{"compound": "In2AlP3", "space_group": "Imm2", "method": "r2SCAN", "bulk modulus [GPa]": 75}
{"compound": "C1 Mn2 Zn1", "space_group": "P6_3/mmc", "method": "r2SCAN", "shear modulus of elasticity [GPa]": 98, "E [GPa]": 238}
{"compound": "L10 NiPt", "space_group": "P4/mmm", "method": "r2SCAN", "remark": "not an altermagnet", "maximum spin polarization of the current over all directions [%]": 0.00, "maximum altermagnetic spin splitting [eV]": 0.00, "avg. altermagnetic splitting ΔE_avg [eV]": 0.000}
{"compound": "C3 Nb2 Zr2", "space_group": "C2/m", "method": "r2SCAN", "bulk modulus [GPa]": 206}
{"compound": "Ba1 Ca1 Pb1", "space_group": "Pnma", "system": "(001) face", "method": "r2SCAN", "γ_surf [J/m2]": 0.57}
{"compound": "Al1 Ba3 P3", "space_group": "Cmce", "method": "HSE06", "calculated energy gap [eV]": 1.35}
{"compound": "H2 Mg4 O5", "space_group": "P-3m1", "method": "HSE06", "calculated energy gap [eV]": 6.23}
{"compound": "Ca1 P2 Sr1", "space_group": "P-62m", "method": "r²SCAN+rVV10", "calculated energy gap [eV]": 0.71}
{"compound": "Ba3 F2 Ga2 O5", "space_group": "I4/mmm", "system": "(001) face", "method": "r2SCAN", "IP [eV]": 3.72}
{"compound": "Mo1 O5 V1", "space_group": "P4/n", "method": "r²SCAN+U+rVV10", "enthalpy of formation [eV per atom]": -2.13}
{"compound": "F7 Li1 O3 V3", "space_group": "P1", "method": "the RPA on the spins' coupling (on r²SCAN+U's orbitals)", "remark": "too small to rank the orders", "E_AFM − EFM (RPA) [meV per magnetic atom]": -5}
{"compound": "Ge1 Sc2 Te4", "space_group": "C2/m", "method": "HSE06", "calculated smallest direct gap [eV]": 1.58}